Task: estimate the r2SCAN meta-GGA result for tetragonal Mo5Si3 (pentamolybdenum trisilicide) [I4/mcm, no. 140] (W5Si3-type, uniaxial tension along [110], other stress components relaxed) (remark: past the first instability in r2SCAN).
Answer: true stress in tension at 12.5% strain 26.6 GPa, true stress in tension at 15% strain 28.0 GPa, true stress in tension at 17.5% strain 28.3 GPa, true stress in tension at 20% strain 28.2 GPa and true stress in tension at 22.5% strain 27.6 GPa

Task: estimate the DFT (PBEsol) result for tetragonal TaAl3 (tantalum trialuminide) [I4/mmm, no. 139] (D0₂₂ type, tensile loading along [100] superimposed on 2 GPa hydrostatic tension held fixed, remaining stresses relaxed, stress and strain referred to the hydrostatically stretched state).
Answer: true stress in tension at 13.3% strain 19.8 GPa

Q: What does RPBE give for cubic CaO (quicklime) [Fm-3m, no. 225] (under uniaxial tension along [110], all other stress components relaxed)?
A: The true stress in tension at 15% strain is 16.0 GPa.

Task: estimate the RPBE result for cubic CoSi2 (cobalt disilicide) [Fm-3m, no. 225] (cubic fluorite phase, [211] tensile loading, zero lateral and shear stresses) (remark: past the first instability in r2SCAN).
Answer: true stress in tension at 10% strain 12.5 GPa, true stress in tension at 11.2% strain 13.0 GPa, true stress in tension at 12.5% strain 14.7 GPa, true stress in tension at 15% strain 18.6 GPa, true stress in tension at 17.5% strain 21.9 GPa and true stress in tension at 20% strain 24.5 GPa

Task: estimate the DFT (PBEsol) result for an ordered substitutional alloy with Sb occupying 1/16 of the Ge sites in Ge (germanium) [Fd-3m, no. 227] (neutral Ge15Sb supercell, space group R3m, uniaxial tension along [111], all other stress components relaxed).
Answer: true stress in tension at 1% strain 0.68 GPa, true stress in tension at 2.5% strain 2.14 GPa, true stress in tension at 5% strain 4.59 GPa, true stress in tension at 7.5% strain 6.88 GPa, true stress in tension at 10% strain 8.46 GPa and true stress in tension at 12.5% strain 9.91 GPa

Q: What does RPBE give for cubic NbN (niobium nitride) [Fm-3m, no. 225] (under uniaxial tension along [221], all other stress components relaxed) (remark: in r2SCAN the structure is unstable, or nearly so, even before it's strained)?
A: The true stress in tension at 10.6% strain is 13.1 GPa, the true stress in tension at 11.2% strain is 13.5 GPa and the true stress in tension at 12.5% strain is 15.8 GPa.

Task: estimate the DFT (PBEsol) result for tetragonal TiAl3 (titanium trialuminide) [I4/mmm, no. 139] (D0₂₂, uniaxial tension along [100], other stresses relaxed).
Answer: true stress in tension at 1% strain 1.58 GPa, true stress in tension at 2.5% strain 3.94 GPa, true stress in tension at 5% strain 7.77 GPa, true stress in tension at 7.5% strain 11.4 GPa, true stress in tension at 10% strain 14.7 GPa and true stress in tension at 12.5% strain 16.8 GPa

Task: estimate the DFT (PBEsol) result for GeTe [R3m] (polar rhombohedral structure, in tension along [2-1-10], other stresses relaxed).
Answer: true stress in tension at 1% strain 0.81 GPa and true stress in tension at 2.5% strain 1.92 GPa

Task: estimate the DFT (PBEsol) result for cubic KTaO3 (KTO) [Pm-3m, no. 221] (cubic perovskite, ideal tensile test along [111], cell free to relax under zero stress in the other components) (remark: past the first instability in r2SCAN).
Answer: true stress in tension at 30% strain 60.2 GPa, true stress in tension at 32.5% strain 63.3 GPa, true stress in tension at 35% strain 66.0 GPa, true stress in tension at 37.5% strain 68.3 GPa, true stress in tension at 40% strain 70.0 GPa and true stress in tension at 42.5% strain 71.3 GPa

Task: estimate the DFT (PBEsol) result for hexagonal Co (cobalt) [P63/mmc, no. 194] (uniaxial strain ⊥ (0001), zero transverse strain).
Answer: true stress in tension at 1.2% strain 5.30 GPa, true stress in tension at 3% strain 12.4 GPa, true stress in tension at 6% strain 21.8 GPa and true stress in tension at 9% strain 29.0 GPa

Q: What does DFT (PBEsol) give for tetragonal VAl3 (vanadium trialuminide) [I4/mmm, no. 139] (D0₂₂, uniaxial tension along [100], other stresses relaxed)?
A: The true stress in tension at 1% strain is 1.91 GPa, the true stress in tension at 2.5% strain is 4.73 GPa, the true stress in tension at 5% strain is 9.23 GPa, the true stress in tension at 7.5% strain is 13.3 GPa, the true stress in tension at 10% strain is 16.5 GPa and the true stress in tension at 12.5% strain is 18.3 GPa.

Q: What does RPBE give for cubic NbC (niobium monocarbide) [Fm-3m, no. 225] (under uniaxial tension along [110], all other stress components relaxed) (remark: past the first instability in r2SCAN)?
A: The true stress in tension at 10% strain is 34.1 GPa, the true stress in tension at 12.5% strain is 39.1 GPa, the true stress in tension at 15% strain is 42.3 GPa, the true stress in tension at 17.5% strain is 44.0 GPa, the true stress in tension at 20% strain is 45.2 GPa and the true stress in tension at 22.5% strain is 46.5 GPa.